Calculations on vanadium(II) fluoride (Pbcn) with r2SCAN+U yield a computed energy band gap of 2.80 eV.

With r2SCAN meta-GGA, we obtain for ε-indium sulfide a magnetization M of 0.00 Bohr magnetons per atom.